HISS run on an O vacancy with added NH near the interface of amorphous SiO2 on amorphous InGaZnO4 (model 2), 5.7 Å into the amorphous SiO2 from interface 1 (remark: one site in one model; not checked against measurements) finished: free-radical NH binding energy (positive for binding), total charge 0 unchanged = 5.96 eV, energy released on binding a free NH radical with the Fermi level at the top of the amorphous InGaZnO4 valence band = 1.75 eV, NH binding energy referenced to the isolated radical (Fermi level at the center of the amorphous InGaZnO4 bandgap, positive if favorable) = 5.31 eV, BE w.r.t. free NH radical (EF at amorphous InGaZnO4 CB minimum, positive = bound) = 5.96 eV